First-principles data

Formula	System	Method	Remark	Most favorable packing density by energy per molecule (2.29 or 3.44) [molecules/nm²]
bare monoclinic HfO2(-111) substrate	ordered monolayer of the sulfonic acid C10H5F17O3S (R-SO3H → RSO3* + H*, R = 1H,1H,2H,2H-perfluorodecyl, H* on a surface anion)	optB88-vdW on rev-vdW-DF2 geometries	this kind of calculation missed its lab check	2.29